First-principles data

| Crystal | Space group | System | Theory | Remark | Result | observed |
|---|---|---|---|---|---|---|
| layered hexagonal ZnO alloyed with Mn (8.33% of the cation sublattice), flat layers imposed | - | zero pressure, one Zn44Mn4O48 SQS | r2SCAN+rVV10 | not checked against measurements | lattice constant a 3.428 Å; lattice constant c 4.446 Å | - |
| sphalerite-type ZnS with Ca occupying 8.33% of the cation sublattice | - | zero pressure, one Zn44Ca4S48 SQS | LDA | not checked against measurements | lattice constant a 5.361 Å | - |
| rock salt Zn0.67Mg0.33O with S on 8.33% of the anion sites | - | zero pressure, one Zn32Mg16O44S4 SQS | PBEsol | not checked against measurements | lattice constant a 4.331 Å | - |
| Ruddlesden-Popper Sr4Ti3O10 with 2 K for Sr and 2 Ta for Ti in 2 formula units | - | lowest arrangement found, stress-free, space group C2, the ideal Ruddlesden-Popper cell's axes a ≤ b | LDA | not checked against measurements; the Ruddlesden-Popper cell can't hold tilts that may lower it | lattice constant a 3.865 Å; lattice constant b 3.865 Å; lattice constant c 28.425 Å; volume per formula unit 212.32 Å³; mean bond angle at the anions that join octahedra 168.8 degrees | - |
| rock salt GaN with Li on 12.5% of the cation sites and Ta on 12.5% of the cation sites | - | stress-free, one quasi-random Ga36Li6Ta6N48 cell | LDA | not checked against measurements | lattice constant a 4.223 Å | - |
| TiO2 in the rutile structure with La on 2 of the Ti sites and 1 O site left vacant in 8 formula units | - | (110) film with in-plane lattice fixed to SnO2, most favorable arrangement found, P1 symmetry, a ≤ b in the ideal rutile frame | LDA | not checked against measurements; the rutile cell is probably only metastable; the rutile cell is partly reconstructed; for one orientation of the dopants; the film keeps a shear from its dopants' order | lattice constant a 4.751 Å; lattice constant b 4.940 Å; lattice constant c 3.222 Å | - |
| Sr5Ti4O13 in the Ruddlesden-Popper structure | - | (001) film clamped to the lattice of LaNiO3, space group Ccce, the ideal Ruddlesden-Popper cell's axes a ≤ b | PBEsol | not checked against measurements | lattice constant a 3.796 Å; lattice constant b 3.796 Å; lattice constant c 36.524 Å; volume per formula unit 263.09 Å³; mean bond angle at the anions that join octahedra 169.5 degrees | - |
| rock-salt GaN co-doped with 4.17 at.% Ca and 4.17 at.% Ge (cation basis) | - | zero pressure, one Ga44Ca2Ge2N48 SQS | r2SCAN+rVV10 | not checked against measurements | lattice constant a 4.239 Å | - |
| Ruddlesden-Popper Ba5Hf4O13 | - | stress-free, space group Ccce, the ideal Ruddlesden-Popper cell's axes a ≤ b | LDA | this method missed its lab check; its symmetry isn't settled | lattice constant a 4.125 Å; lattice constant b 4.125 Å; lattice constant c 37.963 Å; volume per formula unit 322.92 Å³ | - |
| rock salt AlN with P on 2.08% of the anion sites | - | stress-free, Al48PN47 cell | r²SCAN | not checked against measurements | lattice constant a 4.066 Å | - |
| rock-salt GaN co-doped with 12.5 at.% Zn and 12.5 at.% Ge (cation basis) | - | zero pressure, one Ga36Zn6Ge6N48 SQS | r2SCAN+rVV10 | not checked against measurements | lattice constant a 4.218 Å | - |
| RuSi | Pm-3m | under a constant hydrostatic pressure of 8 GPa | RPBE | - | lattice constant a 2.918 Å | RuSi (CsCl type, Pm-3m) at ambient pressure: a = 2.909 Å |
| Mn-doped wurtzite ZnO with Mn on 33.3% of cation sites | - | zero pressure, one Zn32Mn16O48 SQS | HSE06 | not checked against measurements; an electronic state is unsure | lattice constant a 3.300 Å; lattice constant c 5.276 Å | - |
| (Zn, Hf) co-doped layered hexagonal Al0.75Sc0.25N with 4.17% Zn and 4.17% Hf on the cation sites, layers held flat | - | zero pressure, one Al32Sc12Hf2Zn2N48 SQS | PBEsol | not checked against measurements | lattice constant a 3.424 Å; lattice constant c 4.285 Å | - |
| 8-formula-unit BaTiO3 perovskite supercell with 1 Cd substituted for Ba | - | stress-free, space group Amm2, pseudocubic axes a ≤ b ≤ c | PBEsol | not checked against measurements; functionals give different space groups | lattice constant a 3.922 Å; lattice constant b 4.008 Å; lattice constant c 4.008 Å; volume per formula unit 63.00 Å³; mean bond angle at the anions that join octahedra 171.0 degrees; largest deviation of a cell angle from 90° 0.5 degrees | - |
| (Zn, Ti) co-doped layered hexagonal AlN with 8.33% Zn and 8.33% Ti on the cation sites, layers held flat | - | wz (0001) in-plane lattice, ε_∥ = -1%, 1 SQS, Al40Zn4Ti4N48 | PBEsol | not checked against measurements | lattice constant a 3.113 Å; lattice constant c 4.515 Å | - |